the reaction SiH3Cl* → SiH3* + Cl* on Si-terminated tetragonal WSi2(112) precovered with 18.5 W per nm² (1.24 nm² cell) was studied in rev-vdW-DF2 (remark: this method missed its lab check on clean surfaces' barriers; the layer is metastable; no saddle, as the path falls straight to the products; a reactant or product has no intact minimum), where its maximum energy along the proposed reaction path, relative to the gas-phase reactant equals -3.30 eV.